compound  system  theory  remark  log10 of the rate of passing over the activation barrier in s⁻¹ per available site, gas reactant at 1 Torr, 25 °C  log10 of the rate of passing over the activation barrier in s⁻¹ per available site, gas reactant at 1 Torr, 250 °C  log10 of the rate of passing over the activation barrier in s⁻¹ per available site, gas reactant at 1 Torr, 600 °C  lg(k/s⁻¹) at 25 °C, reactant already adsorbed
Si(100)-(2×1):F with one F on each dimer atom  etch step F2(g) → F (on a further Si) + F (on a further Si and a further Si), with the surface's Si-Si parted (the first reaction of F2 near the Si-Si back bond of (*Si)SiF3; once the site has reacted with 2 F2), in-plane supercell area: 1.18 nm2  transition-state theory on r2SCAN+rVV10  this method missed its lab check on barriers; a lower path may exist; another bond may react more easily; the saddle may be that of another motion  3.6  3.4  3.4  10.6